DFT results

HSE06 gives a complex of a Si vacancy and added H near the a-SiO2/a-InGaZnO4 heterointerface (1.8 Å from interface 1 on the amorphous SiO2 side) (remark: one site in one model; includes a wider rearrangement of the stack; an unsure charge correction; the passivant doesn't stay bonded at the defect; the defect moves or rebonds away from this site; not checked against measurements) a detachment energy of hydrogen as a free atom, with the charge state staying at -2 of 3.39 eV and an Eb(H) at EF = EC of a-InGaZnO4 (vs. free H atom, Eb > 0 means bound) of 4.45 eV.

HISS predicts that Mg on Ga's site with added H near the interface of SiO2 on the polar faces of GaN (3.5 Å into the GaN from interface 1, the Ga face, (0001), of GaN against SiO2) (remark: one site in one model; not checked against measurements) has a detachment energy of hydrogen as a free atom, with the charge state staying at 0 of 4.14 eV, an E_bind(H) (relative to the isolated atom, εF at the VBM of GaN, positive if exothermic) of 4.14 eV, an energy cost of removing the bound H as a free atom with EF at mid-gap of GaN of 2.46 eV and an energy cost of removing the bound H as a free atom with EF at the conduction band edge of GaN of 0.43 eV.

HSE06 gives an O dangling bond (backed by one Ge) with added H near the interface of GeO2 on Ge(110) (1.6 Å into the amorphous GeO2 from interface 1) (remark: one site in one model; the defect moves or rebonds away from this site; its rebonding leaves an atom further out short of a bond; a lower structure may be missing; not checked against measurements) a detachment energy of hydrogen as a free atom, with the charge state staying at 0 of 3.77 eV, an Eb vs. free H atom (EF = EV of Ge, positive if bound) of 3.77 eV and an Eb vs. free H atom (EF at Ge midgap, positive if bound) of 3.77 eV.

HSE06 predicts that titanium on the gallium site with added hydrogen near the interface of a-HfO2 on a-InGaZnO4 (2.9 Å from interface 1 on the amorphous InGaZnO4 side) (remark: one site in one model; not checked against measurements) has a H binding energy with EF at the valence band edge of a-InGaZnO4 (free-atom reference, positive = bound) of 5.21 eV, an energy required to remove the H atom to a free atom, with the Fermi level at midgap of amorphous InGaZnO4 of 3.90 eV and an Eb(H) at EF = EC of a-InGaZnO4 (vs. free H atom, Eb > 0 means bound) of 2.58 eV.

r²SCAN gives a V_N–H complex near the Al2O3/GaN(0001) interface (depth 0.9 Å in the GaN, N-polar (000-1) face against Al2O3, interface 2) (remark: one site in one model; a lower state of another sort isn't counted; the passivant doesn't stay bonded at the defect; an unsure charge correction; not checked against measurements) a detachment energy of hydrogen as a free atom, with the charge state staying at +3 of 3.52 eV and an E_bind(H) (relative to the isolated atom, εF at the VBM of GaN, positive if exothermic) of 3.75 eV.

HISS gives an O vacancy with added H near the interface of SiO2 on the polar faces of 4H-SiC (3.1 Å into the amorphous SiO2 from interface 1, the Si face, (0001), of 4H-SiC against SiO2) (remark: one site in one model; not checked against measurements) a detachment energy of hydrogen as a free atom, with the charge state staying at +1 of 4.27 eV, a detachment energy of hydrogen as a free atom, with the charge state staying at 0 of 1.86 eV and a H removal energy referenced to the free atom at EF = (Ec + Ev)/2 of 4H-SiC (positive if bound) of 2.95 eV.

HSE06+D3(BJ) predicts that the oxygen-vacancy–hydrogen complex near the interface of amorphous-SiO2-capped monolayer MoS2 (1.8 Å from interface 1 on the amorphous SiO2 side) (remark: one site in one model; includes a wider rearrangement of the stack; the passivant doesn't stay bonded at the defect; not checked against measurements) has a detachment energy of hydrogen as a free atom, with the charge state staying at +2 of 0.77 eV.

r²SCAN predicts that P on Si's site with added H near the interface of SiO2 on Si(001) (2.7 Å into the Si from interface 1) (remark: one site in one model; includes a wider rearrangement of the stack; its depth differs with its charge; not checked against measurements) has a detachment energy of hydrogen as a free atom, with the charge state staying at +1 of 0.90 eV.

HISS gives a Si vacancy with added H near the interface of HfO2/SiO2 on Si(001) (distance from interface 1 3.0 Å, within Si, upper (001) face adjoining SiO2) (remark: one site in one model; a nearby site is lower; a lower state of another sort isn't counted; not checked against measurements) a detachment energy of hydrogen as a free atom, with the charge state staying at +1 of 3.41 eV, a detachment energy of hydrogen as a free atom, with the charge state staying at 0 of 3.57 eV, a detachment energy of hydrogen as a free atom, with the charge state staying at -1 of 3.19 eV, an Eb vs. free H atom (EF = EV of Si, positive if bound) of 3.41 eV, an Eb vs. free H atom (EF at Si midgap, positive if bound) of 3.57 eV and an energy required to remove H as a free atom with EF at the bottom of the Si conduction band of 3.19 eV.